First-principles data

titanium (Ti) (space group R-3m, no. 166), (11-20) facet, film 4.3 angstroms in thickness by DFT-r2SCAN → work function 3.31 eV; vs experiment: Ti (phase not stated): work function 4.16 eV (thermal work function, thermionic)
BaAg2VSe4 (space group I222) by DFT-r2SCAN → net magnetization 0.14 Bohr magnetons per atom
Cu8Sb (space group I4/mmm), neutral Cu vacancy (next to 11 Cu and 1 Sb), 27-atom cell, Cu-rich by r2SCAN+SOC (remark: doubtful: it includes the strain energy of another functional's geometry) → ΔEf 0.94 eV
Co2Ge3 (space group C2/c) by DFT-r2SCAN → V/N 14.6 Å³/atom
As1 Ga1 In2 Sb2 (space group I-4m2, no. 119) by MACE-MPA-0 (machine-learned potential) → elastic stiffness constant C44 30.08 GPa, Poisson's ratio (Voigt–Reuss–Hill average) 0.302, hardness (Vickers, empirical estimate) 3.164 GPa, speed of sound (longitudinal, polycrystalline) 3.714 km/s, vt (polycrystal) 1.976 km/s, Debye temperature derived from elastic moduli 207.4 K
Hf2Zr7 (space group P-62m), (10-10) surface, 14.9 Å film by DFT-PBEsol → density of electronic states g(E) within roughly 0.2 eV on either side of the Fermi level 1.333 states/eV per atom
Co2 Nb2 Rh1 (space group P4/mbm, no. 127) by DFT-r2SCAN → density of electronic states g(E) within roughly 0.4 eV on either side of the Fermi level 0.809 states/eV per atom
As1 Sc4 Te3 (space group Cmmm, no. 65), Ni incorporated on the As sublattice (Ni_As), 1 out of 4 by DFT-PBEsol → density of electronic states g(E) within roughly 0.4 eV on either side of the Fermi level 0.532 states/eV per atom
As1 Ga6 In1 Sb6 (space group Cm, no. 8) by DFT-PBEsol → calculated energy gap between occupied and unoccupied states 0.000 eV
Ge4P7N (space group R3) by DFT-PBEsol → ΔHf 0.09 eV/atom
YAg2In (space group Fm-3m) by MS-PBEl → density of electronic states g(E) within roughly 0.2 eV on either side of the Fermi level 0.337 states/eV per atom, average Fermi velocity 7.586 10⁵ m/s
La4HfAs5 (space group I4), (100) surface, 9.4 Å film by DFT-PBEsol → work function 3.22 eV
Ti5 Tl3 (space group Cmmm, no. 65) by optB88-vdW → density of electronic states g(E) within roughly 0.4 eV on either side of the Fermi level 1.245 states/eV per atom, spin polarisation near the Fermi level -0.99 %, max. atomic spin moment ms 0.443 Bohr magnetons
Pt2 Rh2 Ti3 (space group C2/m, no. 12), (0 0 1) facet, film 18.8 angstroms in thickness by DFT-PBEsol → surface formation energy 2.27 J/m²
C6 Nb1 Ti5 (space group C2/m, no. 12) by PET-OMat-S (machine-learned potential) → lowest Γ-point phonon frequency excluding acoustic modes (imaginary reported as negative) 213.7 cm⁻¹
Fe3Ga2 (space group R-3m), (11-20) surface, 8.1 Å film by DFT (LDA) → work function 5.02 eV